[rev-vdW-DF2//r2SCAN+rVV10] Ta(NMe2)5 adsorbed on α-cristobalite SiO2(101) with 4.9 single silanols per nm², non-dissociative adsorption, θ = 0.61 nm⁻² (remark: the same calculation in r2SCAN+rVV10 missed its lab check; at best metastable, as a reacted form is lower in r2SCAN+rVV10): adsorption energy E_ads (negative = exothermic) = -0.79 eV